Within PBEsol+D3(BJ), Cu₂InAlTeSe₃ [P1, triclinic] (remark: doubtful: it includes the strain energy of another functional's geometry) is found to have an E_form of -0.34 eV/atom.
CoNi3Cu2 [P2/m] was studied in MACE-MPA-0 (machine-learned potential), where its Voigt–Reuss–Hill shear modulus equals 80.83 GPa, its E_Hill equals 209.9 GPa, its Voigt-Reuss-Hill Poisson ratio ν_VRH equals 0.299, its longitudinal sound speed in the polycrystalline material equals 5.625 km s⁻¹, its polycrystalline shear wave velocity equals 3.014 km s⁻¹ and its θD^el equals 447.1 K.
Within r²SCAN, the Ba-Au-Cu compound BaAuCu [P6̄m2, hexagonal] is found to have an electronic density of states near the Fermi level (within about 0.2 eV) of 0.366 states/eV per atom, a ⟨vF⟩ of 6.013 10⁵ m/s, an unscreened plasma energy averaged over polarisation directions of 4.005 eV, an ab-plane unscreened plasma frequency of 4.371 eV, a Drude ħω_p (c-axis component) of 3.149 eV and an orientationally averaged ρλ figure of merit of 22.66 10⁻¹⁶ Ω m².
Within SevenNet-l3i5 (machine-learned potential), the Ca-Pt-Ni-Ga compound CaPtNiGa₂ [I4̄m2, tetragonal] (remark: doubtful: it relaxed to a cell whose proportions differ from the given one's by over 8%) is found to have a Voigt–Reuss–Hill shear modulus of 15.41 GPa, an E_Hill of 43.47 GPa, an elastic stiffness coefficient c11 of 101.2 GPa, an elastic stiffness coefficient c12 of 56.94 GPa, an elastic stiffness coefficient c13 of 79.64 GPa and an elastic stiffness coefficient c33 of 115.6 GPa.
Within HSE06, PNO [I212121] is found to have a computed minimum direct energy gap of 7.247 eV.
Within LDA, the Ca-Ag compound Ca₃Ag [Pm3̄m, cubic] is found to have an E_form of -0.04 eV/atom.
Within vdW-DF3-opt1, Rb2KPdF6 [I4/m] is found to have an atomic volume of 17.5 Å^3/atom.
Al₂SiGeTe₆ [Cm, monoclinic] was studied in LDA, where its E_form equals -0.26 eV/atom.
Within GGA-PBEsol, Pb4As2ClBr [P2/m] is found to have a bulk elastic modulus of 43 GPa.
Within r2SCAN+rVV10, AlBN2 [Pm] (+1.5% biaxial strain in the (100) plane) is found to have an a-axis length of 3.124 angstrom, a length of lattice vector b of 2.824 angstrom, a lattice parameter c of 4.490 angstrom, a mass per unit volume of 2.840 g/cm³, an average nearest-neighbour interatomic distance of 1.534 angstrom and a shortest N–neighbor distance in the first coordination shell of 1.367 angstrom.
VPd2Cu [P4/mmm] was studied in r²SCAN, where its E_form equals -0.19 eV/atom.
Within rVV10, As₄Se₅ [P2₁/m, monoclinic] (cell parameters taken from As₄S₅) is found to have an average nearest-neighbour interatomic distance of 2.450 angstrom and a Se-site bond length averaged over the 2 nearest neighbours of 2.458 angstrom.
Ba₄SeTe₃ [Pmmm, orthorhombic] (-1.6% equibiaxial strain in (001)) was studied in GGA-PBEsol (remark: without LO-TO splitting), where its highest-frequency Γ mode without LO–TO splitting equals 124 1/cm.
Ti3Ir2Pt [P4/mmm] was studied in GGA-PBEsol, where its atomic volume equals 14.8 Å^3/atom.
RbAgTiF6 [P312] was studied in r²SCAN (remark: doubtful: two programs disagree under PBEsol), where its lattice parameter c equals 5.478 angstrom.
TiAuZn2 [Fm-3m] was studied in r²SCAN, where its a-axis length equals 6.226 angstrom, its mass per unit volume equals 10.34 g/cm³ and its average nearest-neighbour interatomic distance equals 2.696 angstrom.
Within r²SCAN, InGeTe2 [R-3m] (+0.5% uniaxial strain along [1-100]) is found to have an electronic density of states near the Fermi level (within about 0.2 eV) of 0.390 states/eV per atom, a ⟨vF⟩ of 7.633 10⁵ m/s, an energy relative to the unstrained structure of 0.133 meV per atom and a uniaxial stress (+ tensile, − compressive) of 0.256 GPa.
Within r²SCAN, In4BP3Sb2 [Cm] is found to have a mean nearest-neighbour distance of P of 2.355 angstrom.
Within r²SCAN, Ba3HfZr2O9 [P-3m1] is found to have a computed minimum direct energy gap of 4.053 eV.
Within r²SCAN, Ga₃BP₄ [R3m, rhombohedral] (-1% uniaxial deformation along [0001]) is found to have a mean transverse normal strain of 0.196 %.
the Fe-Pd compound Fe₂Pd [Cmmm, orthorhombic] was studied in LDA, where its atomic volume equals 11.9 Å^3/atom.
Within sX-LDA, PtSSe [R3̄m, rhombohedral] (under +1.8% shear between [11̄00] and [0001]) (remark: doubtful: the gap is so narrow that the bands may be crossed or inverted) is found to have a computed bandgap of 0.13 eV.
CO₂ [R3̄c, rhombohedral] (P = 1 GPa) was studied in HSE06+D3(BJ), where its computed minimum direct energy gap equals 8.643 eV.
Within LDA, lanthanum bismuth gallium oxide (LaBiGa₂O₆) [R3, rhombohedral] is found to have an atomic volume of 11.5 Å^3/atom.